Q: What does CCSD(T)//ωB97X-D3(BJ) give for the gas-phase dissociative electron attachment e⁻ + BCl2(NMe2) → BCl2 + NMe2⁻ (remark: not checked against measurements)?
A: The minimum energy thermochemically required for the reaction at 0 K is 4.89 eV.

Q: What does PBE0-D3(BJ)//ωB97X-D3(BJ) give for the gas-phase DEA pathway of Ru(C2H4)(CO)2 with Ru(C2H4)(CO)⁻ as the ionic fragment and CO as the neutral fragment (remark: not checked against measurements)?
A: The minimum energy thermochemically required for the reaction at 0 K is 0.90 eV.

Task: estimate the B2GP-PLYP-D3(BJ)//ωB97X-D3(BJ) result for the gas-phase dissociative electron attachment e⁻ + OsF2 → OsF + F⁻ (remark: not checked against measurements; includes a large, rough spin-orbit shift).
Answer: minimum energy thermochemically required for the reaction at 0 K 1.81 eV

Q: What does CCSD(T)//ωB97X-D3(BJ) give for the gas-phase ion-pair formation e⁻ + CO(OH)2 → HOCO⁺ + OH⁻ + e⁻ (parent molecule: carbonic acid) (remark: not checked against measurements)?
A: The minimum energy thermochemically required for the reaction at 0 K is 11.00 eV.

Q: What does r2SCAN-D4//ωB97X-D3(BJ) give for the gas-phase dissociative ionization e⁻ + AcOtBu → (CH3)3COCO⁺ (as loosely held pieces) + CH3 + 2 e⁻ (parent molecule: tert-butyl acetate)?
A: The minimum energy thermochemically required for the reaction at 0 K is 9.27 eV.

Task: estimate the ωB97M-V//ωB97X-D3(BJ) result for the gas-phase dissociative ionization e⁻ + TiCpF → TiF⁺ + Cp + 2 e⁻ (remark: not checked against measurements; unsure, as CCSD(T) disagrees).
Answer: minimum energy thermochemically required for the reaction at 0 K 11.22 eV

Q: What does B2GP-PLYP-D3(BJ)//ωB97X-D3(BJ) give for the ZrO⁻ + O dissociation channel of electron attachment to an isolated ZrO2 molecule (remark: not checked against measurements)?
A: The minimum energy thermochemically required for the reaction at 0 K is 5.45 eV.

Task: estimate the CCSD(T)//ωB97X-D3(BJ) result for the reaction SeO2F2(g) + e⁻ → SeO2F(g) + F⁻(g) (remark: not checked against measurements).
Answer: minimum energy thermochemically required for the reaction at 0 K 0.17 eV

Q: What does ωB97M-V//ωB97X-D3(BJ) give for dissociative electron ionisation of an isolated SiF4(NH3) molecule into SiF3(NH3)⁺, atomic fluorine and 2 outgoing electrons (remark: not checked against measurements)?
A: The minimum energy thermochemically required for the reaction at 0 K is 12.31 eV.

Q: What does CCSD(T)//ωB97X-D3(BJ) give for the CFCFO⁻ + O dissociation channel of electron attachment to an isolated (COF)2 molecule (parent molecule: oxalyl fluoride) (remark: not checked against measurements)?
A: The minimum energy thermochemically required for the reaction at 0 K is 5.40 eV.

Task: estimate the B2GP-PLYP-D3(BJ)//ωB97X-D3(BJ) result for the gas-phase dissociative electron attachment e⁻ + MgMe → Mg + CH3⁻ (remark: not checked against measurements).
Answer: minimum energy thermochemically required for the reaction at 0 K 1.08 eV

Q: What does PBE0-D3(BJ)//ωB97X-D3(BJ) give for the gas-phase dissociative electron attachment e⁻ + SnMe3(SMe) → SnMe3⁻ + SMe (remark: not checked against measurements)?
A: The minimum energy thermochemically required for the reaction at 0 K is 1.56 eV.